Ru8GeSi7 (P4/mmm)
functional: DFT (PBEsol)
D(E) averaged from about 0.4 eV below to about 0.4 eV above E_F: 0.171 states/eV per atom

TiAl2PbO6 (C2/c), (001) slab, 11.1 Å thick film
functional: HSEsol+SOC
remark: doubtful: it includes the strain energy of another functional's geometry
specific surface energy: 1.03 J/m^2

Ge2SiN4 (R3m), Ga_Si (4-fold site), 1/4 substitution
functional: DFT (PBEsol)
ΔE_sub: 2.53 eV

SrAl2Te4, (100) film, about 12 Å thick (on the ordered crystal's own axes)
functional: DFT (r2SCAN)
ionisation energy: 5.83 eV